Simulation summary

We ran optB88-vdW//rev-vdW-DF2 on HCl on Ir(111) with 6.8 preadsorbed Cl atoms per nm² (A = 1.03 nm²) (remark: the same calculation in rev-vdW-DF2 missed its lab check on clean surfaces; an adsorbed state may be short-lived; it binds differently on the clean surface) and found that its change in adsorption energy from the clean surface (positive if weaker) is -0.07 eV. When a Hf atom (bonded to 6 O at 2.06 to 2.29 Å; 0.0 Å from the defect's centre; 2.0 Å into the amorphous HfO2 from the interface) at a regular Hf atom (as a self-trapping site) (charge -1; spin moment 1 μB; 2.0 Å into the amorphous HfO2 from the interface) in a stack of amorphous HfO2/amorphous SiO2 heterostructure is calculated with PBEsol ΔSCF on HSE06 geometries (remark: atoms' shifts narrowly missed their lab check; one small model of the interface; includes a wider rearrangement of the stack; the frozen core made Hf's shifts 21% too large in test molecules), the initial-state part of the Hf 4f shift (relative to the same atom without the defect) is -0.39 eV and the final-state (screening) part of the Hf 4f shift (relative to the same atom without the defect) is -0.51 eV. We ran r²SCAN+rVV10 on rev-vdW-DF2 geometries on an ordered monolayer of the phosphonic acid C12H27O3P (R-PO(OH)2 → RPO3H* + H*, R = dodecyl, H* on a surface anion) on bare wurtzite ZnO(10-10) (2.98 molecules per nm², 1 per cell) (remark: not checked against measurements; protons moved, so the layer isn't quite the equation's product) and found that its reaction energy per molecule (from the uncoated surface and the gas, negative if favourable) is -4.27 eV. We ran LAK on NiLaBN (space group P4/nmm, No. 129) (DFT-r2SCAN optimised crystal structure) and found that its mean Fermi velocity is 5.38 ×10⁵ m/s. When an isolated slab with 6 metal-atom layers built from bulk P21/c HfO2 in the (-111) orientation (bare, doped with 2 N for O and 1 O vacancy per 44 Å² cell, dopants in the outermost cation layer) is calculated with PBEsol on r²SCAN+rVV10 geometries (remark: not checked against measurements), the solution energy (taking up NH3 and giving off H2O) is 2.521 eV per N and the change on doping in the vacuum-level step (face near the dopants minus far face) is -0.35 eV. We ran RPBE//rev-vdW-DF2 on dissociation of adsorbed AlF2 into AlF* and F* on Al-terminated RuAl(100) and found that its activation barrier from the adsorbed reactant is 0.52 eV. We ran ωB97M-V//ωB97X-D3(BJ) on the gas-phase dissociation Ti(OMe)4⁺ → Ti(OMe)3 + OCH3⁺ (rearranged) (remark: not checked against measurements) and found that its dissociation energy at 0 K is 2.13 eV. We ran r2SCAN on an O vacancy with added H near the interface of amorphous Al2O3 on amorphous SiO2 (1.2 Å into the amorphous Al2O3 from interface 1) (remark: one site in one model; a nearby site is lower; a lower state of another sort isn't counted; includes a wider rearrangement of the stack; a lower structure may be missing; the passivant doesn't stay bonded at the defect; not checked against measurements) and found that its binding energy (positive if bound) relative to a free H atom (Fermi level at the VBM of amorphous Al2O3) is 3.53 eV. When the gas-phase dissociation HfCp2(NH2)2⁺ → HfCp(NH2)2⁺ + Cp is calculated with ωB97M-V//ωB97X-D3(BJ) (remark: not checked against measurements), the dissociation energy at 0 K is 2.24 eV. We ran r2SCAN on an O atom (bonded to 2 Ga and 2 Zn; 3.19 Å from the defect) at an O vacancy (charge 0; the missing O was bonded to 1 In, 1 Ga and 2 Zn; nearest metals Ga at 1.6 Å, Zn at 1.7 Å, In at 2.4 Å, Zn at 2.6 Å and Zn at 3.3 Å) in a-InGaZnO (In:Ga:Zn = 1:1:4) (remark: not checked against measurements; a learned potential made the glass; with the core hole its sign may differ) and found that its initial-state O 1s binding-energy shift (relative to its element's mean in the defect-free film) is 0.81 eV and its initial-state O 1s binding-energy shift (relative to the same atom without the defect) is -0.16 eV. When an O atom (neighbours Ga at 1.96 Å (which has 5 O), Ga at 2.07 Å (5 O), In at 2.21 Å (5 O), In at 2.22 Å (6 O); 3.74 Å from the defect) at interstitial H (charge -1; as H on metal; nearest metals Ga at 1.7 Å, Zn at 1.8 Å, Ga at 2.9 Å, Zn at 2.9 Å and Ga at 3.2 Å) in amorphous InGaZnO4 is calculated with r²SCAN ΔSCF (remark: not checked against measurements; a learned potential made the glass; usually not the lowest form at this charge; without the cell's charged background, about 0.2 eV higher per unit of positive charge), the core-level O 1s binding-energy shift (relative to its element's mean in the defect-free film) is -0.12 eV. We ran transition-state theory on HSE06-D3(BJ)//r²SCAN+rVV10 with a ωB97M-V cluster correction on the etch step (*O)2Si(OH)2 + H2O(g) → (*O)Si(OH)3 + *OH (H2O breaking the Si-O back bond, with a neighbouring group of the surface as the proton's relay) on hydroxylated α-quartz SiO2(0001) (9.7 geminal silanols/nm²) (in-plane cell area of 1.44 nm²) (remark: r2SCAN+rVV10 missed its lab check on barriers; a higher saddle may lie on the way) and found that its log10 of the rate of crossing the barrier in s⁻¹ (from the gas at 1 Torr, per free site, 25 °C) is -25.6, its log10 of the rate of crossing the barrier in s⁻¹ (from the gas at 1 Torr, per free site, 250 °C) is -14.1, its log10 of the rate of crossing the barrier in s⁻¹ (from the gas at 1 Torr, per free site, 600 °C) is -7.9, its log10 of the rate constant of crossing the barrier in s⁻¹ (from the adsorbed state, 25 °C) is -22.6, its log10 of the rate constant of crossing the barrier in s⁻¹ (from the adsorbed state, 250 °C) is -8.0 and its log10 of the rate constant of crossing the barrier in s⁻¹ (from the adsorbed state, 600 °C) is -0.3. We ran r²SCAN+rVV10 on a single Cu adatom at an A step (with a square microfacet) of fcc Co(111) (remark: this method missed its lab check on metal adatoms) and found that its adsorption energy at the step's foot, from the free atom (negative if bound) is -3.954 eV. When a Ga dangling bond with two As and one O back-bond near the Al2O3/cation-terminated In0.5Ga0.5As(001) interface (0.4 Å deep in In0.5Ga0.5As, from interface 1 at its cation-terminated top (001) face bordering Al2O3) is calculated with HSE06 (remark: one site in one model), the net spin moment (charge state -1) is 0.00 μB, the length of the Ga atom's shortest bond, to O (charge state -1) is 2.074 Å and the intrinsic atomic orbital (IAO) charge of the Ga atom (charge state -1) is 0.20 e. We ran r2SCAN on an In atom (bonded to 6 O at 2.16 to 2.30 Å) in amorphous In-Ga-Zn oxide (In:Ga:Zn = 1:3:2) (defect-free, quenched sample 1) (remark: such values missed their lab check, which had only other elements; a learned potential made the glass) and found that its quadrupole coupling C_Q of ¹¹⁵In is 122 MHz and its field-gradient asymmetry η is 0.24. When a vacuum-separated ZrO2 (111) slab containing 5 cation planes and constructed from the non-centrosymmetric orthorhombic structure (space group Pca2_1) (c as the polar axis, uptake of 4 H2O per surface plus transfer of 1 H⁺ from the positive to the negative surface, cell area 46 Å²) is calculated with r²SCAN+rVV10 (remark: not checked against measurements), the mean cation Bader charge in cation layer 1 (counted from the polarization's positive face) is 2.68 e, the mean cation Bader charge in cation layer 2 (counted from the polarization's positive face) is 2.68 e, the mean cation Bader charge in cation layer 3 (counted from the polarization's positive face) is 2.68 e, the mean cation Bader charge in cation layer 4 (counted from the polarization's positive face) is 2.68 e and the mean cation Bader charge in cation layer 5 (counted from the polarization's positive face) is 2.68 e. We ran PBEsol ΔSCF on r²SCAN+rVV10 geometries on a surface Ru atom (bonded to 9 Ru, and to Ta of the adsorbate; 0.1 Å above the adsorbate-free surface's top heavy atom) beside reacted Ta(NMe2)5 (split into C8H24N4Ta (on Ru) and C2H6N (on Ru)) on bare Ru(0001) (coverage 0.99 per nm²) (remark: its lab check passed, but had no case like this; other products may be lower) and found that its core-level Ru 3d5/2 binding energy (from the Fermi level, calibrated to one measured line) is 279.68 eV and its core-level Ru 3d5/2 binding-energy shift (relative to the substrate's own line) is -0.31 eV. When B in an interstitial site at the coincidence boundary between TiSi2(001) (C54 phase) and TiN(111) (Ti-terminated) (1 solute per 1.38 nm², 7:19 surface-cell coincidence, twist 4.2°, TiN strain -3.1% and -3.6%, axes set so that a < b < c) is calculated with RPBE (remark: not checked against measurements; an idealized interface, with no sites tried inside the TiN; the host has moments that may be an artifact; the interface was relaxed in a higher electronic state), the segregation energy from an interstitial site in bulk TiSi2 (negative if bound) (most stable site) is -1.14 eV. When a N_i center in 3C-SiC (space group F-43m, No. 216) is calculated with DD-RSH-CAM (remark: a lower state may be missing; this method missed its lab check on levels), the zero phonon line (hole capture at charge 0) is 1.29 eV, the relaxation energy (hole capture at charge 0) is 0.45 eV, the mean phonon energy (hole capture at charge 0) is 118 meV, the lower bound on the Huang Rhys factor (hole capture at charge 0) is 3.8, the classical barrier to nonradiative capture (hole capture at charge 0) is 0.40 eV and the emission peak if radiative (hole capture at charge 0) is 0.84 eV. When the gas-phase dissociative electron attachment e⁻ + Ti(NH2)3(NMe2) → Ti(NH2)3⁻ + NMe2 is calculated with ωB97M-V//ωB97X-D3(BJ) (remark: not checked against measurements; a ground state's spin is unsure; spin-contaminated), the thermochemical threshold energy at 0 K is 3.18 eV. We ran optB88-vdW//r²SCAN+rVV10 on the reaction MoO2Cl2 → MoO2Cl* + Cl* at a full inhibitor layer of 3-hexyne (bound by hexyne → C6H9* + H*; 2.6 per nm²), less one molecule per cell, on bare C54-TiSi2(001) (1.57 nm² cell) (remark: not checked against measurements; its electronic state is in doubt; the slab has a lower form) and found that its transition-state energy (relative to the separated reactants) is -3.27 eV, its activation barrier (from the adsorbed state) is 1.23 eV and its reaction energy (from the separated reactants to the adsorbed products) is -3.54 eV. When the reaction HBpin → C6H12BO2* + H* (by C-H scission, with the H going to the surface's N; HBpin = pinacolborane) on bare TiN(100) surface (supercell area of 1.16 nm²) is calculated with r²SCAN+rVV10 (remark: not checked against measurements), the reaction energy (from the separated reactants to the adsorbed products) is -0.54 eV. When the reaction N-H* + Ru(EtCp)2 → N-Ru(EtCp)* + EtCpH (Ru(EtCp)2 = bis(ethylcyclopentadienyl)ruthenium) at a full inhibitor layer of butanoic acid (bound by nPrCOOH + NH2* → C4H7O2* + NH3; 4.3 per nm²) on non-crystalline Si3N4 with 4.3 surface NH2 and 4.3 surface NH per square nanometer (lateral cell area 1.16 nm², under 10 Pa of gas) is calculated with transition-state theory on optB88-vdW//r²SCAN+rVV10 (remark: not checked against measurements; from a constrained structure, not a true saddle; its edge-sharing tetrahedra may be unusually reactive; one patch of a glass that a learned potential made; the final products' energy is unknown; the slab has a lower form; with estimated vibrations), the log10 of the net rate per site in s⁻¹, ignoring competing reactions (150 °C) is -62.9, the log10 of the net rate per site in s⁻¹, ignoring competing reactions (250 °C) is -51.2 and the log10 of the net rate per site in s⁻¹, ignoring competing reactions (350 °C) is -43.2. We ran rev-vdW-DF2 on Mn_W with an adjacent Se vacancy in freestanding single-layer 2H-WSe2 (remark: its spin or shape changed in this method; such values missed their lab check) and found that its transition level above valence band (-1/-2) is 2.24 eV, its transition level below conduction band (-1/-2) is -0.64 eV and its transition level relative to the vacuum level (-1/-2) is -3.07 eV.